We ran optB88-vdW//rev-vdW-DF2 on *CH2CHCHCH → *CH2CHCCH + *H over Ir(100) (remark: not checked against measurements) and found that its reaction energy for separately adsorbed reactants and products is -0.25 eV.

When the dissociative step O2* → 2 O* on the Rh(211) slab precovered to 1.7 MeCp nm⁻² (1.78 nm² cell) is calculated with r²SCAN+rVV10//rev-vdW-DF2 (remark: not checked against measurements; the layer rearranges into a lower form than its reference; it may split as it lands; the layer has a lower arrangement that the search missed; the slab's lower magnetic state isn't used), the reaction energy for separately adsorbed reactants and products is -2.53 eV.

We ran optB88-vdW//rev-vdW-DF2 on the ALD surface step HCOOH* + F* → HCOO* + HF* on Ru(0001) with 11.8 nm⁻² of preadsorbed F (1.02 nm² cell) (remark: not checked against measurements; an adsorbed state may be short-lived) and found that its reaction energy for separately adsorbed reactants and products is -0.08 eV.